Calculated properties

WC gives orthorhombic Au2Ni (space group #65) (Cmmm order) (remark: doubtful) a density of states within about 0.4 eV of the Fermi level of 1.297 states/eV per atom.
r2SCAN-L predicts that hexagonal Al3Nb2Pt (space group #194) has a density of states within about 0.4 eV of the Fermi level of 0.427 states/eV per atom.
GAM gives orthorhombic CdFeGa5 (space group #40) a density of states within about 0.4 eV of the Fermi level of 0.386 states/eV per atom.
TASK gives orthorhombic Al4Co5Ti3 (space group #25) (+3% biaxial strain in the (010) plane) (remark: doubtful) a density of states within about 0.4 eV of the Fermi level of 0.507 states/eV per atom, a spin polarisation near the Fermi level of -8.92 % and a largest spin moment on one atom of 1.258 μB.
SCAN gives rhombohedral O10SnTaZr3 (space group #160) a density of states within about 0.4 eV of the Fermi level of 0.131 states/eV per atom.
DFT-r2SCAN gives monoclinic CN5Zr6 (space group #12) (+2% uniaxial strain along [010], other dimensions held) a density of states within about 0.4 eV of the Fermi level of 0.281 states/eV per atom, an energy relative to the unstrained cell of 6.818 meV/atom and a uniaxial stress, positive in tension of 8.863 GPa.
vdW-DF-C09 predicts that triclinic C8CrTa4WZr2 (space group #2) (+3% biaxial strain in the (001) plane) has a density of states within about 0.4 eV of the Fermi level of 0.370 states/eV per atom, a spin polarisation near the Fermi level of 4.57 % and a largest spin moment on one atom of 2.117 μB.
DFT-r2SCAN predicts that monoclinic HgPbTe2 (space group #12) (-1.6% biaxial strain in the (010) plane) has a density of states within about 0.4 eV of the Fermi level of 0.302 states/eV per atom, an energy relative to the unstrained cell of 2.957 meV/atom and a mean in-plane stress, positive in tension of -0.881 GPa.